HZO (Pc, #7), Pt_Hf center, polar orthorhombic phase, Hf and Zr in alternate (001) planes, charge -1, spin 1/2, about C1 symmetry, nucleus: O with 2 Zr at 1.99 to 2.09 Å and 1 Pt at 2.20 Å, 2.2 Å from the atom with the most spin by hybrid DFT (HSE06) => atomic p spin population ρp (PAW sphere) 0.166 electrons
aluminum nitride, Sc_Al–Be_Al pair, charge 0, spin 1/2, about C1 symmetry, nucleus: N with 4 Al at 1.89 to 1.90 Å, 2.88 Å from the atom with the most spin by hybrid DFT (HSE06) => atomic p spin population ρp (PAW sphere) 0.032 electrons
α-quartz GeO2 (P3121), Al on Ge's site, charge +1, spin 1, about C2 symmetry, nucleus: O with 2 Ge at 1.72 to 1.76 Å, 2.74 Å from the atom with the most spin, mean of 2 alike by hybrid DFT (HSE06) => atomic p spin population ρp (PAW sphere) 0.037 electrons
monoclinic hafnium oxide (P2₁/c, #14), Liᵢ–La_Hf pair, charge +1, spin 1/2, about C1 symmetry, nucleus: O with 1 Li at 2.02 Å, 2 Hf at 2.03 to 2.11 Å, 1 O at 2.13 Å and 1 La at 2.45 Å, 2.13 Å from the atom with the most spin by hybrid DFT (HSE06) => atomic p spin population ρp (PAW sphere) 0.317 electrons
α-Al2O3 (R-3c), F on O's site next to F on O's site, charge +1, spin 1/2, about C2 symmetry, nucleus: O with 4 Al at 1.85 to 2.00 Å, 3.64 Å from the atom with the most spin by hybrid DFT (HSE06) (remark: this charge is never the stable one) => atomic p spin population ρp (PAW sphere) 0.004 electrons
monoclinic zirconia (P2₁/c, #14), Si_Zr–C_O pair, charge +3, spin 1/2, on the O site with 3 Zr at a mean 2.09 Å, about C1 symmetry, nucleus: O with 1 Si at 1.74 Å and 3 Zr at 2.21 to 2.46 Å, 2.63 Å from the atom with the most spin by hybrid DFT (HSE06) => atomic p spin population ρp (PAW sphere) 0.012 electrons
hafnon (hafnium silicate), Ni_Hf center, charge -2, spin 1, about C2v symmetry, nucleus: O with 1 Si at 1.61 Å, 1 Ni at 2.07 Å and 1 Hf at 2.18 Å, 2.07 Å from the atom with the most spin, mean of 2 alike by hybrid DFT (HSE06) => atomic p spin population ρp (PAW sphere) 0.022 electrons
hexagonal lanthanum oxide, Vac_O–Y_La pair, charge +1, spin 1/2, on the O site with 6 La at a mean 2.73 Å, about Cs symmetry, nucleus: O with 1 Y at 2.26 Å and 3 La at 2.37 to 2.50 Å, 3.65 Å from the atom with the most spin, mean of 2 alike by hybrid DFT (HSE06) => atomic p spin population ρp (PAW sphere) 0.006 electrons
beta-gallium oxide (C2/m, #12), Li_Ga–Fe_Ga pair, charge -1, spin 2, on the Ga site with 4 O at a mean 1.84 Å and the Ga site with 6 O at a mean 2.00 Å, about C1 symmetry, nucleus: O with 2 Ga at 1.86 to 1.94 Å and 1 Fe at 1.95 Å, 1.95 Å from the atom with the most spin by hybrid DFT (HSE06) => atomic p spin population ρp (PAW sphere) 0.110 electrons
gallium nitride, Mg_Ga–Cd_Ga pair, charge 0, spin 1, about Cs symmetry, nucleus: N with 3 Ga at 1.95 to 1.96 Å and 1 Cd at 2.21 Å, 3.61 Å from the atom with the most spin by hybrid DFT (HSE06) => atomic p spin population ρp (PAW sphere) 0.328 electrons
cubic diamond (carbon), N_C–As_C pair, charge +1, spin 1/2, about Cs symmetry, nucleus: N with 2 C at 1.44 Å and 1 As at 1.71 Å, part of the defect, 2.05 Å from the atom with the most spin by hybrid DFT (HSE06) => atomic p spin population ρp (PAW sphere) 0.110 electrons
h-boron nitride (P6₃/mmc, #194), Si_B–O_N pair, at the measured lattice, charge +1, spin 1/2, about Cs symmetry, nucleus: O with 2 B at 1.47 Å and 1 Si at 1.75 Å, part of the defect, 1.75 Å from the atom with the most spin by hybrid DFT (HSE06) => atomic p spin population ρp (PAW sphere) 0.044 electrons
Si2N2O (Cmc21), Al on Si's site next to N on O's site, charge 0, spin 1, about C1 symmetry, nucleus: N with 3 Si at 1.70 to 1.73 Å, 2.71 Å from the atom with the most spin by hybrid DFT (HSE06) => atomic p spin population ρp (PAW sphere) 0.041 electrons
magnesium oxide, Ga_Mg–Ga_Mg pair, charge +1, spin 1/2, about C2v symmetry, nucleus: O with 5 Mg at 2.08 to 2.12 Å and 1 Ga at 2.16 Å, 2.16 Å from the atom with the most spin, mean of 2 alike by hybrid DFT (HSE06) (remark: this charge is never the stable one) => atomic p spin population ρp (PAW sphere) 0.050 electrons
beta-Si3N4 (P63/m), B on Si's site next to Mg on Si's site, charge -2, spin 1/2, about Cs symmetry, nucleus: N with 3 Si at 1.72 to 1.76 Å, 2.87 Å from the atom with the most spin, mean of 2 alike by hybrid DFT (HSE06) => atomic p spin population ρp (PAW sphere) 0.035 electrons
quartz (silica) (P3₂21, #154), Hf_Si–Hf_Si pair, charge +1, spin 1/2, about C1 symmetry, nucleus: O with 1 Si at 1.62 Å and 1 Hf at 1.93 Å, 2.47 Å from the atom with the most spin by hybrid DFT (HSE06) => atomic p spin population ρp (PAW sphere) 0.064 electrons
cubic yttrium oxide, N_O–F_O pair, charge +1, spin 1/2, about C1 symmetry, nucleus: O with 4 Y at 2.21 to 2.34 Å, 4.64 Å from the atom with the most spin by hybrid DFT (HSE06) => atomic p spin population ρp (PAW sphere) 0.012 electrons
zirconium silicate (I4₁/amd, #141), Vac_Si–Vac_O pair, charge -1, spin 1/2, about C1 symmetry, nucleus: O with 2 Zr at 2.07 to 2.15 Å and 1 O at 2.23 Å, with the most spin by hybrid DFT (HSE06) (remark: this charge is never the stable one) => atomic p spin population ρp (PAW sphere) 0.708 electrons
anatase titanium dioxide (I4₁/amd, #141), Ni_Ti center, charge -2, spin 1, about D2d symmetry, nucleus: O with 2 Ti at 1.83 to 1.91 Å and 1 Ni at 2.01 Å, 2.01 Å from the atom with the most spin, mean of 4 alike by hybrid DFT (HSE06) => atomic p spin population ρp (PAW sphere) 0.021 electrons